DFT results

Formula & Symmetry & Functional & Enthalpy of formation [eV/atom] \\
\hline
orthorhombic SmCuTeS & Pbca & r²SCAN & -1.40 \\
monoclinic NdSmBr₅ & P2₁/m & r2SCAN+rVV10 & -2.10 \\
orthorhombic C₇H₆NNaO₃S₂ & P2₁2₁2₁ & r2SCAN+rVV10 & -0.40 \\
monoclinic Sc₂Ti₄Ni₃N₃ & C2/c & r²SCAN & -1.19 \\
monoclinic C₈H₇Br₂NO & P2₁/c & r2SCAN+rVV10 & -0.13 \\
CsAgIn2I8 & P-3 & r2SCAN+rVV10 & -0.78 \\
orthorhombic Gd₆Co₂Al & Immm & r²SCAN & -0.14 \\
hexagonal Mn₂Te₃ & P6₃/mcm & r²SCAN & -0.41 \\
monoclinic Mn₂Fe & Cm & r²SCAN & 0.05 \\
orthorhombic ZrRh₃In₂ & Cmmm & r²SCAN & -0.72 \\
monoclinic TlCdO(PO₄) & C2/c & r²SCAN & -1.67 \\
Cs2S2 & Immm & r2SCAN+rVV10 & -1.15 \\
monoclinic RbMnPaO₅ & Cc & r2SCAN+U & -2.65 \\
rhombohedral BaPd₂PtGa₄ & R3̄m & r²SCAN & -0.62 \\
PbBi2RuO8 & P2/m & r²SCAN & -1.04 \\
monoclinic Y₅MgSe₆ & C2/m & r²SCAN & -1.89 \\
monoclinic Ba₃Mg₂P₄ & C2/m & r2SCAN+rVV10 & -1.18 \\
monoclinic ordered RbBa₀.₅Sr₀.₅Br₃ & P2₁/c & r2SCAN+rVV10 & -2.25 \\
triclinic Pb₃Bi₂F₁₂ & P1 & r²SCAN & -2.55 \\
KCu2(SeO4)2(OH)2 & C2/m & r²SCAN & -0.88 \\
monoclinic CaNiRuO₆ & C2 & r2SCAN+U & -1.47 \\
orthorhombic TiMn₂Rh₃ & Cmmm & r²SCAN & -0.68 \\
monoclinic SrMg₉Zn₃ & C2/m & r²SCAN & -0.09 \\
MnPt5Zn2 & I4/mmm & r²SCAN & -0.54 \\